First-principles data

orthorhombic FeSe2 (temperature: 600, doping: 21) was studied in scattering in proportion to the density of states in r2SCAN with spin-orbit coupling, where its Seebeck coefficient with 10²¹ electrons per cm³ at 600 K, with scattering in proportion to the density of states equals -120 μV/K and its Seebeck coefficient with 10²¹ holes per cm³ at 600 K, with scattering in proportion to the density of states equals 19 μV/K.